{"formula": "MgRhPdSb", "sg": "F-43m", "xc": "r2SCAN", "average volume per atom [Å³ per atom]": 16}